{"compound": "Ir(CO)3 + SiCl4 abstraction channel of the gas-phase IrCl(CO)3 + SiCl3 reaction", "method": "ωB97M-V//ωB97X-D3(BJ)", "quantum tunnelling correction factor at 100 °C from the Eckart model for the highest transition state": 1, "quantum tunnelling correction factor at 200 °C from the Eckart model for the highest transition state": 1, "quantum tunnelling correction factor at 300 °C from the Eckart model for the highest transition state": 1, "quantum tunnelling correction factor at 400 °C from the Eckart model for the highest transition state": 1}
{"compound": "the gas-phase protolysis RhF6 + CH3CH2OH → Rh(CH3CH2O)F5 + HF", "method": "PW6B95-D3(BJ)//ωB97X-D3(BJ)", "remark": "the same calculation in ωB97M-V missed its lab check on activation energies; spin-contaminated", "transition-state enthalpy (298 K, doublet, step 2 of 2) relative to infinitely separated reactants [kJ/mol]": 24.0}
{"compound": "GaN(0001) with three Cl for every four top Ga atoms", "system": "one impact of a neutral 25 eV Xe atom, incidence along the surface normal, impact parameter 1.42 Å with respect to Cl at height 1.8 Å and 0.16 Å with respect to Ga at depth 0.1 Å, surface temperature 0 K, depth counted downward from the top host atom", "method": "r2SCAN molecular dynamics", "remark": "one trajectory, not a mean", "distance from the impinging particle to its closest neighbor after 1.3 fs of simulation time [Å]": 4.09, "distance from the impinging particle to its closest neighbor after 11.6 fs of simulation time [Å]": 3.51, "distance from the impinging particle to its closest neighbor after 22.3 fs of simulation time [Å]": 2.94, "distance from the impinging particle to its closest neighbor after 33.1 fs of simulation time [Å]": 2.48, "distance from the impinging particle to its closest neighbor after 46.7 fs of simulation time [Å]": 2.31, "distance from the impinging particle to its closest neighbor after 62.3 fs of simulation time [Å]": 2.55}
{"compound": "4H-SiC", "space_group": "P63mc", "system": "B on Si's site next to C on Si's site, 4H polytype, charge 0, spin 1/2, on the quasi-cubic site of Si and the quasi-cubic site of Si, about C1 symmetry, nucleus: Si with 4 C at 1.86 to 1.92 Å, 1.92 Å from the atom with the most spin", "method": "DFT-HSE06", "remark": "the isotropic part lacks core polarization", "Si-29 contact hyperfine constant [MHz]": 31.1, "anisotropic ²⁹Si hyperfine constant b (A∥ = a + 2b) [MHz]": 1.42}
{"compound": "non-crystalline Ga-Zn oxide of metal composition Ga:Zn = 1:1", "system": "O atom (bonded to 1 Ga and 3 Zn; to 1 Ga and 2 Zn without the defect; 2.84 Å from the defect) at interstitial H (charge -1; as H on metal; nearest metals Zn at 1.6 Å, Ga at 2.1 Å, Ga at 2.4 Å, Zn at 3.0 Å and Zn at 3.1 Å)", "method": "LAK on r2SCAN geometries", "remark": "such values missed their lab check; a learned potential made the glass; usually not the lowest form at this charge", "nuclear quadrupole coupling constant C_Q of ¹⁷O [MHz]": -2.56}
{"compound": "dimerized Ge(100)-(2×1) slab with one Ge–SH and one Ge–H bond per dimer (all Ge–SH on the same side of the row)", "system": "band of the Ge-S stretch of SH bonded to Ge and Hf (one mode per cell) at the reacting site after the step S-H* + HfCl4 → S-HfCl3* + HCl, cell area 1.3 nm²", "method": "rev-vdW-DF2", "remark": "the product may have lower forms", "average interatomic distance in the bonds that stretch [Å]": 2.357}
{"compound": "β-phase Si3N4 (0001) surface with areal densities of 6.0 NH2/nm² and 6.0 NH/nm²", "system": "band of the antisymmetric N-H stretch of weakly hydrogen-bonded NH2 bonded to Si (5 modes per cell) at the reacting site before the step N-MoF5* + N2H4 → N-MoF4(NHNH2)* + HF (earlier: MoF6 binds at N-H and loses F as HF; one surface proton had also moved), cell area 1.5 nm²", "method": "DFT-PBEsol", "average interatomic distance in the bonds that stretch [Å]": 1.021}
{"compound": "(100)-oriented NiO with a clean surface", "system": "etch step SF4(g) → F (on 1 Ni) + SF3 (on 2 Ni and 1 O), with the surface's Ni-O parted (SF4 breaking its S-F bond), 1.38 nm² surface cell", "method": "ωB97M-V//r2SCAN+rVV10", "remark": "not checked against measurements; no Hubbard U; the adsorbed state is a chemically bound adduct; the path starts from an adduct", "initial-state adsorption energy E_ads (negative values indicate binding) [eV]": -0.87}